LDA predicts that the (100) surface plane of Al₃BP₃As (Pmm2, #25) (t_film = 9.2 Å) (remark: doubtful: the gap is so narrow that the bands may be crossed or inverted) has a computed smallest direct gap of 0.605 eV.
HSE06 predicts that the (100) surface of Ga2Al5N7 (C2/m) (9.1 Å film) (remark: doubtful: the cells may differ in a second way, such as a distortion that only some of them made, so their differences needn't come from the stated change) has a computed smallest direct gap of 3.370 eV.
r2SCAN+D3(BJ)-ATM gives the (100) surface plane of ThNCl (P4/nmm, #129) (t_film = 12.1 Å) a computed smallest direct gap of 3.410 eV.
HISS predicts that the (100) surface plane of Sn₂Te₅ (C2/m, #12) (t_film = 17.5 Å) has a computed smallest direct gap of 1.448 eV.
HISS gives SnS (I4/m, #87) a computed smallest direct gap of 2.346 eV. In experiments on SnS (orthorhombic, Pnma), the smallest direct gap is 1.3 eV.
HSE06 gives TaVO₅ (P4/n, #85) a computed smallest direct gap of 3.274 eV.
HSE06 gives the (100) surface of ZnSeF (C2) (17.0 Å film) a computed smallest direct gap of 2.302 eV.
HSE12 predicts that the (001) surface of rutile MgF2 (P42/mnm) (13.8 Å film) has a computed smallest direct gap of 8.669 eV. As measured, bulk MgF2 (P42/mnm) has a band gap of 12.2 eV.